DFT results

At the DFT (LDA) level, the (110) surface plane of ordered In0.5Ga0.5 (Pm-3m, cubic) (thickness t = 15.0 Å) shows a work function φ of 4.27 eV.
According to DFT-PBEsol, the point defect Vac_Sr^× in SnHfSr2O6 (I4/m, tetragonal) (30-atom host supercell) has an average outward displacement of the defect's nearest neighbors of 0.135 Å and a maximum host-atom displacement of 0.271 Å.
At the DFT-PBEsol level, the (11-20) surface of AlBNSb (R3m) (10.2 Å film) shows a work function φ of 4.15 eV.
According to DFT-r2SCAN, tetragonal VPbO3 has a largest single-site spin moment (m_max) of 0.976 μ_B.